Relaxed structures from a DFT study of these cases:
- HfCl4 adsorbed on a full inhibitor layer of imidazole (bound by imidazole → C3H3N2* + ½ H2; 6.1 per nm²) on bare Cu(111)
- the reaction [C3H2N2]H* + HfCl4 → [C3H2N2]HfCl3* + HCl at a full inhibitor layer of imidazole (bound by imidazole → C3H3N2* + ½ H2; 6.1 per nm²) on bare Cu(111)
- HfCl4 adsorbed on a full inhibitor layer of imidazole (bound by imidazole → C3H3N2* + ½ H2; 6.1 per nm²), less one molecule per cell, on bare Cu(111)
- the reaction HfCl4 → HfCl3* + Cl* at a full inhibitor layer of imidazole (bound by imidazole → C3H3N2* + ½ H2; 6.1 per nm²), less one molecule per cell, on bare Cu(111)
- the reaction [C3H2N2]H* + HfCl4 → [C3H2N2]HfCl3* + HCl at a full inhibitor layer of imidazole (bound by imidazole → C3H3N2* + ½ H2; 6.1 per nm²), less one molecule per cell, on bare Cu(111)

They can include metastable forms and reference structures, such as a clean host or a free molecule. Learned potentials proposed many of the starting structures, and made any amorphous part.

A slab (C27Cl3Cu108H26HfN18), relaxed in r2SCAN+rVV10 with the first 54 atoms held:
183
Lattice="13.0813 0 0 -6.5407 11.3288 0 0 0 30" pbc="T T F"
Cu 2.907 0 6
Cu 7.267 0 6
Cu 11.628 0 6
Cu 0.727 1.259 6
Cu 5.087 1.259 6
Cu 9.448 1.259 6
Cu -1.454 2.518 6
Cu 2.907 2.518 6
Cu 7.267 2.518 6
Cu 0.727 3.776 6
Cu 5.087 3.776 6
Cu 9.448 3.776 6
Cu -1.454 5.035 6
Cu 2.907 5.035 6
Cu 7.267 5.035 6
Cu -3.634 6.294 6
Cu 0.727 6.294 6
Cu 5.087 6.294 6
Cu -1.454 7.553 6
Cu 2.907 7.553 6
Cu 7.267 7.553 6
Cu -3.634 8.811 6
Cu 0.727 8.811 6
Cu 5.087 8.811 6
Cu -5.814 10.07 6
Cu -1.453 10.07 6
Cu 2.907 10.07 6
Cu 1.454 0 8.056
Cu 5.814 0 8.056
Cu 10.174 0 8.056
Cu -0.727 1.259 8.056
Cu 3.634 1.259 8.056
Cu 7.994 1.259 8.056
Cu 1.454 2.518 8.056
Cu 5.814 2.518 8.056
Cu 10.174 2.518 8.056
Cu -0.727 3.776 8.056
Cu 3.634 3.776 8.056
Cu 7.994 3.776 8.056
Cu -2.907 5.035 8.056
Cu 1.454 5.035 8.056
Cu 5.814 5.035 8.056
Cu -0.727 6.294 8.056
Cu 3.634 6.294 8.056
Cu 7.994 6.294 8.056
Cu -2.907 7.553 8.056
Cu 1.454 7.553 8.056
Cu 5.814 7.553 8.056
Cu -5.087 8.811 8.056
Cu -0.727 8.811 8.056
Cu 3.634 8.811 8.056
Cu -2.907 10.07 8.056
Cu 1.454 10.07 8.056
Cu 5.814 10.07 8.056
Cu 10.892 3.777 10.038
Cu 6.519 6.276 10.038
Cu 0.01 0.013 10.067
Cu 2.186 1.233 10.073
Cu 10.883 1.242 10.118
Cu -0.015 2.51 10.124
Cu 4.348 2.464 10.141
Cu 8.712 2.491 10.124
Cu 6.552 3.772 10.1
Cu 0.008 5.008 10.082
Cu 4.34 4.997 10.081
Cu 8.724 5.03 10.126
Cu -2.195 6.32 10.112
Cu 2.175 6.281 10.084
Cu 8.718 7.538 10.093
Cu -0.007 7.573 10.088
Cu 4.345 7.564 10.142
Cu 2.18 8.764 10.078
Cu 6.53 8.797 10.127
Cu -4.383 10.067 10.056
Cu 4.358 10.057 10.119
Cu 2.164 11.309 10.141
Cu 4.379 0.005 10.194
Cu 6.522 1.25 10.166
Cu 2.177 3.77 10.151
Cu -2.164 8.806 10.16
Cu -0.014 10.065 10.159
Cu -1.445 5.052 12.036
Cu 0.693 6.297 12.044
Cu 11.672 0.026 12.099
Cu 0.751 1.271 12.122
Cu -1.476 2.576 12.115
Cu 7.312 2.574 12.127
Cu 5.035 3.751 12.087
Cu 9.496 3.817 12.107
Cu 7.229 5.062 12.134
Cu 5.077 6.209 12.05
Cu 7.221 7.49 12.092
Cu -3.728 8.803 12.064
Cu 2.956 9.92 12.106
Cu 7.21 10.088 12.127
Cu -3.707 11.28 12.111
Cu 7.173 0.071 12.193
Cu 9.43 1.098 12.197
Cu 2.88 2.474 12.161
Cu 0.654 3.86 12.207
Cu 2.902 5.026 12.226
Cu -3.516 6.325 12.199
Cu 2.892 7.408 12.249
Cu 0.805 8.774 12.152
Cu -1.366 7.546 12.264
Cu 5.072 8.665 12.254
Cu -1.439 10.083 12.253
Cu 4.984 1.287 12.49
C 10.323 2.99 13.717
C 7.534 6.311 13.724
C -3.622 9.744 13.748
C 1.806 2.156 13.796
C 1.898 9.677 13.77
C 5.798 10.655 13.797
N 6.748 2.663 13.986
C 2.996 6.169 13.969
N 1.083 10.737 14.025
N 9.86 1.755 14.056
N 0.901 3.13 14.087
N 8.846 6.314 14.089
C -0.944 7.14 14.141
N 5.468 9.385 14.146
N -2.421 10.245 14.134
C 5.534 2.115 14.267
H 0.993 5.777 14.563
N 4.1 6.328 14.742
H -0.404 9.075 14.743
H -1.948 4.575 14.849
N 1.954 5.948 14.844
H 5.744 6.459 14.802
N 10.678 3.626 14.868
N -1.104 6.016 14.877
N 6.794 6.466 14.856
H 7.79 9.154 14.898
N -4.36 9.551 14.881
N 12.553 0.012 14.958
H -0.333 1.002 15.014
N 2.168 1.593 14.988
C 7.209 3.391 15.034
H 8.131 3.948 14.995
N -0.578 8.121 15.02
N 2.306 9.205 14.988
H 2.834 0.837 15.087
H 2.934 8.422 15.105
C 9.949 1.63 15.408
C 0.714 3.164 15.436
C 8.909 6.468 15.438
C 1 10.915 15.373
C 5.47 9.301 15.514
C -2.434 10.362 15.502
N 5.192 2.521 15.562
H 7.008 0.415 15.807
H 9.659 0.735 15.929
C 10.458 2.798 15.926
H 0.048 3.865 15.907
C 7.625 6.558 15.93
C 1.506 2.209 16.02
C 6.277 3.337 16.022
H -3.241 6.535 15.974
H 5.223 8.394 16.039
C -3.638 9.907 15.979
C 1.766 9.958 15.992
C 5.803 10.526 16.034
C 2.393 5.94 16.131
C 3.738 6.183 16.052
H -1.569 10.687 16.058
C -0.882 6.335 16.199
C -0.555 7.654 16.303
H 10.652 3.088 16.946
H 6.194 4.037 16.854
H 4.453 6.243 16.859
H 7.266 6.688 16.939
H 1.611 1.905 17.046
H -0.985 5.607 16.992
H 1.742 5.763 16.968
H -4.024 9.812 16.977
H 1.976 9.774 17.033
H 5.897 10.872 17.05
H -0.313 8.278 17.146
Hf 4.926 2.143 17.587
Cl 3.356 0.631 18.448
Cl 6.83 1.184 18.53
Cl 4.363 4.049 18.806

A slab (C24Cl4Cu108H24HfN16), relaxed in r2SCAN+rVV10 with the first 54 atoms held:
177
Lattice="13.0813 0 0 -6.5407 11.3288 0 0 0 27.5" pbc="T T F"
Cu 2.907 0 6
Cu 7.267 0 6
Cu 11.628 0 6
Cu 0.727 1.259 6
Cu 5.087 1.259 6
Cu 9.448 1.259 6
Cu -1.454 2.518 6
Cu 2.907 2.518 6
Cu 7.267 2.518 6
Cu 0.727 3.776 6
Cu 5.087 3.776 6
Cu 9.448 3.776 6
Cu -1.454 5.035 6
Cu 2.907 5.035 6
Cu 7.267 5.035 6
Cu -3.634 6.294 6
Cu 0.727 6.294 6
Cu 5.087 6.294 6
Cu -1.454 7.553 6
Cu 2.907 7.553 6
Cu 7.267 7.553 6
Cu -3.634 8.811 6
Cu 0.727 8.811 6
Cu 5.087 8.811 6
Cu -5.814 10.07 6
Cu -1.453 10.07 6
Cu 2.907 10.07 6
Cu 1.454 0 8.055
Cu 5.814 0 8.055
Cu 10.174 0 8.055
Cu -0.727 1.259 8.055
Cu 3.634 1.259 8.055
Cu 7.994 1.259 8.055
Cu 1.454 2.518 8.055
Cu 5.814 2.518 8.055
Cu 10.174 2.518 8.055
Cu -0.727 3.776 8.055
Cu 3.634 3.776 8.055
Cu 7.994 3.776 8.055
Cu -2.907 5.035 8.055
Cu 1.454 5.035 8.055
Cu 5.814 5.035 8.055
Cu -0.727 6.294 8.055
Cu 3.634 6.294 8.055
Cu 7.994 6.294 8.055
Cu -2.907 7.553 8.055
Cu 1.454 7.553 8.055
Cu 5.814 7.553 8.055
Cu -5.087 8.811 8.055
Cu -0.727 8.811 8.055
Cu 3.634 8.811 8.055
Cu -2.907 10.07 8.055
Cu 1.454 10.07 8.055
Cu 5.814 10.07 8.055
Cu 10.892 3.769 10.05
Cu 6.526 6.284 10.042
Cu 4.355 0.015 10.11
Cu 2.19 1.234 10.091
Cu 10.901 1.232 10.136
Cu 6.546 1.251 10.139
Cu -0.03 2.502 10.079
Cu 4.348 2.506 10.054
Cu 8.729 2.497 10.132
Cu 2.181 3.799 10.097
Cu 6.538 3.754 10.111
Cu -0.018 5.025 10.061
Cu 4.33 4.999 10.115
Cu 8.719 5.021 10.141
Cu -2.214 6.295 10.149
Cu 2.172 6.276 10.071
Cu 8.704 7.527 10.134
Cu -0.025 7.571 10.107
Cu 4.363 7.571 10.104
Cu -2.209 8.77 10.133
Cu 2.17 8.791 10.064
Cu -4.37 10.073 10.14
Cu 0.006 10.065 10.106
Cu -6.523 11.296 10.087
Cu 6.54 8.808 10.182
Cu 4.345 10.058 10.152
Cu 2.171 11.313 10.155
Cu 5.033 6.226 12.048
Cu 0.703 6.262 12.041
Cu -1.484 10.072 12.039
Cu 0.732 1.31 12.066
Cu -1.405 2.564 12.144
Cu 2.84 2.572 12.075
Cu 0.727 3.777 12.098
Cu 4.991 3.755 12.137
Cu 9.552 3.818 12.134
Cu -1.385 5.031 12.081
Cu 7.19 5.018 12.091
Cu 2.879 7.464 12.075
Cu 5.184 11.323 12.137
Cu 2.934 0.129 12.199
Cu 7.145 0.059 12.2
Cu 9.468 1.088 12.2
Cu 5.024 1.332 12.159
Cu 7.418 2.554 12.167
Cu 7.192 7.454 12.151
Cu 0.758 8.748 12.161
Cu -3.696 8.787 12.162
Cu 2.892 9.941 12.167
Cu 2.845 5.05 12.344
Cu -3.532 6.284 12.271
Cu -1.407 7.548 12.28
Cu 5.019 8.657 12.254
Cu -5.78 10.064 12.325
C 10.412 2.994 13.737
C 7.364 6.17 13.739
C 5.341 2.533 13.76
C 1.717 9.647 13.782
C 5.833 10.55 13.836
C -4.277 9.633 13.869
N 9.896 1.767 14.023
N 6.675 2.643 14.003
N 8.677 6.133 14.099
N 5.307 9.331 14.122
N 0.922 10.714 14.06
N -3.642 10.815 14.092
C 2.781 5.552 14.221
C -1.294 7.332 14.21
H 0.702 5.677 14.65
H -1.573 9.352 14.747
N 10.866 3.524 14.91
H 5.589 5.934 14.893
N 6.624 6.063 14.882
N 4.719 2.64 14.974
H -1.766 4.453 14.959
N 1.673 5.733 14.973
N -1.133 6.237 14.987
N 2.022 9.073 14.988
N 6.102 11.151 15.035
H -0.049 0.749 15.136
H 3.714 2.67 15.091
N 3.861 5.698 15.069
H 2.623 8.27 15.087
N -1.428 8.401 15.055
N -4.563 9.116 15.1
C 6.87 2.831 15.335
H 8.083 8.22 15.262
C 10.036 1.543 15.358
C 0.742 10.794 15.409
C -3.532 11.014 15.441
C 8.743 5.996 15.454
C 5.253 9.187 15.478
H 9.707 0.629 15.826
H 7.853 2.946 15.762
H 6.692 0.243 15.866
H 3.478 0.553 15.871
C 10.638 2.642 15.926
Cl 1.328 2.815 15.864
C 5.648 2.834 15.96
H -3.407 5.962 15.989
C 7.461 5.953 15.952
H 4.89 8.289 15.952
C 1.437 9.771 16.006
C -4.105 9.947 16.082
C 5.739 10.328 16.063
C 1.991 5.93 16.314
C 3.4 5.947 16.299
C -1.177 6.65 16.306
C -1.363 8 16.363
H 10.921 2.847 16.945
H 1.331 6.533 16.933
H 5.375 2.945 16.996
H 7.102 5.825 16.96
H 1.551 9.492 17.04
H -1.112 5.951 17.128
H 4.057 6.123 17.141
H -4.221 9.724 17.129
H 5.862 10.607 17.096
H -1.459 8.687 17.186
Hf 1.716 4.033 17.9
Cl 3.279 2.491 18.692
Cl -0.383 3.651 18.829
Cl 2.344 5.781 19.391

A slab (C24Cl4Cu108H24HfN16), relaxed in r2SCAN+rVV10 with the first 54 atoms held:
177
Lattice="13.0813 0 0 -6.5407 11.3288 0 0 0 27.5" pbc="T T F"
Cu 2.907 0 6
Cu 7.267 0 6
Cu 11.628 0 6
Cu 0.727 1.259 6
Cu 5.087 1.259 6
Cu 9.448 1.259 6
Cu -1.454 2.518 6
Cu 2.907 2.518 6
Cu 7.267 2.518 6
Cu 0.727 3.776 6
Cu 5.087 3.776 6
Cu 9.448 3.776 6
Cu -1.454 5.035 6
Cu 2.907 5.035 6
Cu 7.267 5.035 6
Cu -3.634 6.294 6
Cu 0.727 6.294 6
Cu 5.087 6.294 6
Cu -1.454 7.553 6
Cu 2.907 7.553 6
Cu 7.267 7.553 6
Cu -3.634 8.811 6
Cu 0.727 8.811 6
Cu 5.087 8.811 6
Cu -5.814 10.07 6
Cu -1.453 10.07 6
Cu 2.907 10.07 6
Cu 1.454 0 8.055
Cu 5.814 0 8.055
Cu 10.174 0 8.055
Cu -0.727 1.259 8.055
Cu 3.634 1.259 8.055
Cu 7.994 1.259 8.055
Cu 1.454 2.518 8.055
Cu 5.814 2.518 8.055
Cu 10.174 2.518 8.055
Cu -0.727 3.776 8.055
Cu 3.634 3.776 8.055
Cu 7.994 3.776 8.055
Cu -2.907 5.035 8.055
Cu 1.454 5.035 8.055
Cu 5.814 5.035 8.055
Cu -0.727 6.294 8.055
Cu 3.634 6.294 8.055
Cu 7.994 6.294 8.055
Cu -2.907 7.553 8.055
Cu 1.454 7.553 8.055
Cu 5.814 7.553 8.055
Cu -5.087 8.811 8.055
Cu -0.727 8.811 8.055
Cu 3.634 8.811 8.055
Cu -2.907 10.07 8.055
Cu 1.454 10.07 8.055
Cu 5.814 10.07 8.055
Cu 6.525 6.284 10.042
Cu 4.355 0.015 10.111
Cu 2.189 1.234 10.092
Cu 10.901 1.232 10.136
Cu 6.545 1.251 10.139
Cu -0.03 2.502 10.081
Cu 4.348 2.506 10.055
Cu 8.729 2.497 10.132
Cu 2.181 3.8 10.098
Cu 6.538 3.754 10.111
Cu 10.892 3.769 10.051
Cu -0.017 5.026 10.062
Cu 4.33 4.998 10.115
Cu 8.719 5.021 10.141
Cu -2.213 6.295 10.149
Cu 2.173 6.276 10.072
Cu 8.704 7.527 10.134
Cu -0.025 7.571 10.108
Cu 4.363 7.571 10.105
Cu -2.21 8.769 10.134
Cu 2.17 8.791 10.066
Cu -4.37 10.073 10.14
Cu 0.005 10.065 10.105
Cu 6.558 11.296 10.088
Cu 6.54 8.808 10.181
Cu 4.345 10.058 10.153
Cu 2.171 11.313 10.155
Cu 5.032 6.225 12.047
Cu 0.703 6.264 12.043
Cu -1.485 10.07 12.04
Cu 0.731 1.31 12.067
Cu -1.405 2.565 12.145
Cu 2.839 2.572 12.076
Cu 0.728 3.778 12.099
Cu 4.992 3.754 12.139
Cu 9.553 3.819 12.136
Cu -1.384 5.032 12.081
Cu 7.19 5.017 12.093
Cu 2.879 7.463 12.078
Cu 5.183 11.324 12.139
Cu 2.932 0.129 12.201
Cu 7.142 0.059 12.197
Cu 9.466 1.087 12.201
Cu 5.022 1.331 12.16
Cu 7.418 2.555 12.168
Cu 7.193 7.452 12.152
Cu 0.758 8.75 12.162
Cu -3.696 8.788 12.164
Cu 2.894 9.941 12.17
Cu 2.845 5.05 12.347
Cu -3.529 6.285 12.27
Cu -1.406 7.549 12.281
Cu 5.021 8.654 12.253
Cu -5.781 10.064 12.324
C 10.415 2.993 13.739
C 7.37 6.167 13.741
C 5.341 2.524 13.761
C 1.726 9.657 13.787
C 5.825 10.55 13.84
C -4.282 9.634 13.87
N 9.893 1.768 14.025
N 6.675 2.641 14.004
N 8.683 6.134 14.099
N 5.307 9.327 14.121
N 0.917 10.715 14.056
N -3.647 10.816 14.096
C 2.788 5.556 14.224
C -1.294 7.329 14.211
H 0.71 5.693 14.66
H -1.59 9.346 14.749
N 10.867 3.522 14.913
H 5.596 5.929 14.896
N 6.631 6.062 14.884
N 4.718 2.633 14.975
H -1.761 4.449 14.963
N 1.684 5.743 14.98
N -1.122 6.235 14.988
N 2.024 9.087 14.996
N 6.091 11.148 15.04
H -0.067 0.749 15.144
H 3.713 2.658 15.092
N 3.872 5.688 15.069
H 2.634 8.292 15.104
N -1.436 8.396 15.057
N -4.57 9.116 15.101
C 6.869 2.836 15.336
H 8.075 8.22 15.26
C 10.028 1.544 15.36
C 0.723 10.796 15.404
C -3.54 11.014 15.445
C 8.75 6 15.455
C 5.253 9.178 15.477
H 9.694 0.632 15.828
Cl 1.322 2.821 15.837
H 7.851 2.958 15.762
H 6.66 0.24 15.854
H 3.469 0.552 15.878
C 10.633 2.641 15.929
H 4.897 8.276 15.948
C 5.646 2.835 15.961
H -3.399 5.97 15.989
C 7.47 5.955 15.954
C 1.423 9.782 16.008
C -4.114 9.947 16.084
C 5.732 10.32 16.065
C 2.007 5.929 16.321
C 3.416 5.934 16.302
C -1.167 6.646 16.307
C -1.365 7.995 16.365
H 10.914 2.847 16.948
H 5.372 2.948 16.996
H 7.111 5.83 16.963
H 1.354 6.528 16.95
H 1.531 9.506 17.044
H -1.095 5.947 17.129
H 4.078 6.102 17.141
H -4.232 9.724 17.131
H 5.852 10.597 17.1
H -1.465 8.679 17.189
Hf 1.726 4.011 17.887
Cl 3.26 2.429 18.659
Cl -0.378 3.664 18.815
Cl 2.398 5.729 19.393

A slab (C24Cu108H24N16), relaxed in r2SCAN+rVV10 with the first 54 atoms held:
172
Lattice="13.0813 0 0 -6.5407 11.3288 0 0 0 25" pbc="T T F"
Cu 2.907 0 6
Cu 7.267 0 6
Cu 11.628 0 6
Cu 0.727 1.259 6
Cu 5.087 1.259 6
Cu 9.448 1.259 6
Cu -1.454 2.518 6
Cu 2.907 2.518 6
Cu 7.267 2.518 6
Cu 0.727 3.776 6
Cu 5.087 3.776 6
Cu 9.448 3.776 6
Cu -1.454 5.035 6
Cu 2.907 5.035 6
Cu 7.267 5.035 6
Cu -3.634 6.294 6
Cu 0.727 6.294 6
Cu 5.087 6.294 6
Cu -1.454 7.553 6
Cu 2.907 7.553 6
Cu 7.267 7.553 6
Cu -3.634 8.811 6
Cu 0.727 8.811 6
Cu 5.087 8.811 6
Cu -5.814 10.07 6
Cu -1.453 10.07 6
Cu 2.907 10.07 6
Cu 1.454 0 8.056
Cu 5.814 0 8.056
Cu 10.174 0 8.056
Cu -0.727 1.259 8.056
Cu 3.634 1.259 8.056
Cu 7.994 1.259 8.056
Cu 1.454 2.518 8.056
Cu 5.814 2.518 8.056
Cu 10.174 2.518 8.056
Cu -0.727 3.776 8.056
Cu 3.634 3.776 8.056
Cu 7.994 3.776 8.056
Cu -2.907 5.035 8.056
Cu 1.454 5.035 8.056
Cu 5.814 5.035 8.056
Cu -0.727 6.294 8.056
Cu 3.634 6.294 8.056
Cu 7.994 6.294 8.056
Cu -2.907 7.553 8.056
Cu 1.454 7.553 8.056
Cu 5.814 7.553 8.056
Cu -5.087 8.811 8.056
Cu -0.727 8.811 8.056
Cu 3.634 8.811 8.056
Cu -2.907 10.07 8.056
Cu 1.454 10.07 8.056
Cu 5.814 10.07 8.056
Cu 4.348 2.497 10.049
Cu 10.891 3.773 10.049
Cu 6.524 6.276 10.038
Cu 4.367 0.002 10.126
Cu 2.187 1.228 10.088
Cu 10.891 1.236 10.132
Cu -0.035 2.505 10.078
Cu 8.723 2.493 10.136
Cu 2.188 3.799 10.094
Cu 6.548 3.757 10.116
Cu -0.009 5.024 10.056
Cu 4.343 5.005 10.09
Cu 8.724 5.02 10.142
Cu -2.203 6.309 10.143
Cu 2.176 6.294 10.078
Cu 8.714 7.527 10.111
Cu -0.016 7.572 10.107
Cu 4.343 7.577 10.143
Cu 2.171 8.768 10.089
Cu -4.368 10.06 10.104
Cu 4.346 10.057 10.143
Cu 2.165 11.307 10.148
Cu 6.544 11.317 10.054
Cu 6.54 1.25 10.156
Cu -2.178 8.795 10.163
Cu 6.537 8.8 10.15
Cu -0.014 10.065 10.16
Cu 5.058 6.223 12.041
Cu 0.692 6.253 12.038
Cu 11.694 0 12.123
Cu 0.724 1.314 12.076
Cu 2.825 2.545 12.086
Cu -1.409 2.563 12.145
Cu 0.729 3.772 12.102
Cu 4.996 3.767 12.104
Cu 9.543 3.803 12.138
Cu -1.39 5.019 12.067
Cu 7.211 5.034 12.119
Cu 7.195 7.475 12.112
Cu -3.734 8.754 12.112
Cu 2.91 9.917 12.143
Cu 2.865 0.081 12.159
Cu 7.173 0.082 12.214
Cu 9.469 1.082 12.204
Cu 4.999 1.363 12.177
Cu 7.406 2.56 12.183
Cu -3.514 6.274 12.246
Cu 0.769 8.755 12.178
Cu -5.816 10.116 12.166
Cu -1.476 10.134 12.185
Cu 2.862 5.023 12.254
Cu 2.872 7.399 12.255
Cu -1.383 7.541 12.285
Cu 5.04 8.675 12.27
C 10.379 2.984 13.744
C 7.439 6.264 13.725
C 5.33 2.629 13.764
C -3.594 9.58 13.829
C 1.783 9.662 13.789
C 6.001 10.57 13.77
N -2.64 10.552 13.92
N 9.925 1.736 14.048
N 6.661 2.662 14.039
C 2.892 6.093 14.013
N 8.749 6.213 14.093
N 1.001 10.738 14.075
C -1.103 7.227 14.197
N 5.48 9.376 14.153
H 0.868 5.648 14.544
N 1.826 5.815 14.848
N 3.958 6.303 14.828
H 5.645 6.354 14.832
H -0.924 9.229 14.818
H 0.156 0.856 14.916
N 4.689 2.931 14.94
N 10.841 3.545 14.897
H -1.803 4.495 14.906
N -1.107 6.087 14.928
N 6.693 6.325 14.863
N 6.317 11.249 14.917
H 3.688 3.046 15.013
N 2.18 9.141 14.991
N -0.965 8.256 15.085
H 2.793 8.342 15.081
N -4.139 9.45 15.063
C -2.62 11.021 15.222
H -4.862 8.784 15.294
C 10.12 1.526 15.379
C 6.839 2.984 15.35
C 0.919 10.874 15.43
H 4.588 0.474 15.538
C 8.807 6.236 15.452
C 5.48 9.323 15.517
H 7.821 3.084 15.788
H 6.922 0.354 15.897
H 9.855 0.599 15.86
C 10.688 2.657 15.922
C 5.606 3.154 15.931
C 7.522 6.306 15.943
C -3.547 10.329 15.943
H -3.345 6.221 15.994
C 1.659 9.876 16.016
C 5.998 10.496 16.01
C 3.551 6.136 16.124
H 5.109 8.469 16.061
C 2.216 5.831 16.152
C -0.996 6.436 16.258
C -0.91 7.793 16.372
H 10.977 2.885 16.936
H 5.317 3.428 16.932
H -1.001 5.694 17.043
H 1.531 5.652 16.961
H 4.235 6.236 16.955
H 7.156 6.323 16.958
H 1.848 9.638 17.05
H -3.828 10.38 16.982
H 6.149 10.842 17.019
H -0.821 8.45 17.219

A slab (C24Cu108H24N16), relaxed in r2SCAN+rVV10 with the first 54 atoms held:
172
Lattice="13.0813 0 0 -6.5407 11.3288 0 0 0 25" pbc="T T F"
Cu 2.907 0 6
Cu 7.267 0 6
Cu 11.628 0 6
Cu 0.727 1.259 6
Cu 5.087 1.259 6
Cu 9.448 1.259 6
Cu -1.454 2.518 6
Cu 2.907 2.518 6
Cu 7.267 2.518 6
Cu 0.727 3.776 6
Cu 5.087 3.776 6
Cu 9.448 3.776 6
Cu -1.454 5.035 6
Cu 2.907 5.035 6
Cu 7.267 5.035 6
Cu -3.634 6.294 6
Cu 0.727 6.294 6
Cu 5.087 6.294 6
Cu -1.454 7.553 6
Cu 2.907 7.553 6
Cu 7.267 7.553 6
Cu -3.634 8.811 6
Cu 0.727 8.811 6
Cu 5.087 8.811 6
Cu -5.814 10.07 6
Cu -1.453 10.07 6
Cu 2.907 10.07 6
Cu 1.454 0 8.056
Cu 5.814 0 8.056
Cu 10.174 0 8.056
Cu -0.727 1.259 8.056
Cu 3.634 1.259 8.056
Cu 7.994 1.259 8.056
Cu 1.454 2.518 8.056
Cu 5.814 2.518 8.056
Cu 10.174 2.518 8.056
Cu -0.727 3.776 8.056
Cu 3.634 3.776 8.056
Cu 7.994 3.776 8.056
Cu -2.907 5.035 8.056
Cu 1.454 5.035 8.056
Cu 5.814 5.035 8.056
Cu -0.727 6.294 8.056
Cu 3.634 6.294 8.056
Cu 7.994 6.294 8.056
Cu -2.907 7.553 8.056
Cu 1.454 7.553 8.056
Cu 5.814 7.553 8.056
Cu -5.087 8.811 8.056
Cu -0.727 8.811 8.056
Cu 3.634 8.811 8.056
Cu -2.907 10.07 8.056
Cu 1.454 10.07 8.056
Cu 5.814 10.07 8.056
Cu 4.348 2.505 10.049
Cu 10.892 3.768 10.049
Cu 6.527 6.282 10.04
Cu 4.358 0.017 10.107
Cu 2.188 1.235 10.084
Cu 10.896 1.235 10.138
Cu -0.032 2.503 10.077
Cu 8.723 2.495 10.144
Cu 2.183 3.803 10.092
Cu 6.544 3.752 10.115
Cu -0.015 5.028 10.062
Cu 4.332 5.004 10.105
Cu 8.721 5.02 10.141
Cu -2.215 6.294 10.146
Cu 2.17 6.281 10.073
Cu 8.708 7.529 10.131
Cu -0.023 7.566 10.111
Cu 4.358 7.57 10.109
Cu -2.206 8.77 10.134
Cu 2.172 8.785 10.071
Cu -4.369 10.072 10.138
Cu 0.008 10.064 10.106
Cu 4.344 10.058 10.145
Cu -6.521 11.3 10.083
Cu 6.547 1.249 10.15
Cu 6.54 8.81 10.174
Cu 2.173 11.313 10.162
Cu 5.044 6.227 12.043
Cu -1.481 10.074 12.037
Cu 0.732 1.315 12.066
Cu -1.406 2.564 12.148
Cu 2.839 2.575 12.066
Cu 0.729 3.776 12.093
Cu 4.999 3.763 12.112
Cu 9.549 3.808 12.135
Cu -1.387 5.028 12.074
Cu 7.199 5.022 12.099
Cu 0.703 6.256 12.06
Cu 2.876 7.452 12.107
Cu 7.197 7.462 12.137
Cu 5.181 11.322 12.123
Cu 2.937 0.135 12.179
Cu 7.151 0.056 12.213
Cu 9.466 1.089 12.219
Cu 5.026 1.341 12.167
Cu 7.407 2.552 12.201
Cu 0.755 8.744 12.156
Cu 5.022 8.662 12.244
Cu -3.695 8.786 12.164
Cu 2.894 9.935 12.166
Cu 2.853 5.051 12.319
Cu -3.533 6.276 12.27
Cu -1.41 7.542 12.278
Cu -5.778 10.071 12.314
C 10.416 2.997 13.746
C 7.365 6.222 13.735
C 5.309 2.593 13.755
C 1.703 9.599 13.781
C 5.844 10.542 13.816
C -4.257 9.638 13.87
N 9.892 1.78 14.059
N 6.634 2.627 14.057
N 8.674 6.131 14.103
N 5.303 9.336 14.118
N 0.959 10.701 14.068
N -3.634 10.83 14.07
C 2.829 5.677 14.176
C -1.279 7.304 14.206
H 0.773 5.429 14.688
H -1.52 9.329 14.738
N 4.638 2.81 14.931
N 10.873 3.555 14.904
H -1.765 4.494 14.931
H 5.552 6.137 14.861
N 6.61 6.168 14.87
H 3.641 2.962 14.975
N 1.735 5.555 15.001
N 3.873 6.015 14.965
N -1.125 6.209 14.985
N 1.995 9.006 14.98
N 6.096 11.166 15.008
H -0.073 0.771 15.08
H 2.543 8.162 15.079
N -1.393 8.377 15.05
N -4.539 9.144 15.113
H 8.12 8.245 15.293
C 10.028 1.588 15.4
C 6.778 2.871 15.389
C 0.799 10.785 15.419
C -3.526 11.06 15.413
C 8.723 6.012 15.46
C 5.219 9.22 15.475
H 3.494 0.61 15.812
H 6.789 0.26 15.883
H 9.692 0.687 15.888
C 10.637 2.698 15.941
H 7.747 2.953 15.854
C 7.435 6.039 15.947
C 5.531 2.994 15.952
H -3.431 5.947 16.001
H 4.822 8.34 15.955
C 1.453 9.727 16.003
C 5.705 10.367 16.046
C -4.087 9.999 16.077
C 2.086 5.801 16.3
C 3.426 6.076 16.263
C -1.149 6.626 16.301
C -1.321 7.977 16.358
H 10.905 2.933 16.959
H 5.218 3.212 16.959
H 7.061 5.948 16.955
H 1.556 9.429 17.033
H 1.374 5.78 17.106
H -1.065 5.928 17.122
H 4.087 6.304 17.088
H -4.196 9.789 17.128
H 5.803 10.667 17.076
H -1.391 8.668 17.18
